Calculated properties

rev-vdW-DF2 run on Br incorporated at one Si lattice site in the surface plane of NiSi(010) with mixed Ni–Si termination, shortest axis b, longest axis c, bromine relaxes out of the lattice site (remark: this method missed its lab check on pure metals) finished: substitution energy of Br for Si (Br referenced to gas-phase HBr minus ½ H2, Si to solid Si) = -0.84 eV, E_seg (vs. equivalent site 5.0 Å deep, negative when this site is preferred) = -3.94 eV
rev-vdW-DF2 run on Rh(111) slab with a single O-for-Rh substitution at 2.2 Å depth, O shifts off the site during geometry optimization (remark: this method missed its lab check on pure metals) finished: substitution energy of O for Rh (O referenced to gas-phase H2O minus H2, Rh to solid Rh) = 3.40 eV, E_seg (vs. equivalent site 4.3 Å deep, negative when this site is preferred) = -0.28 eV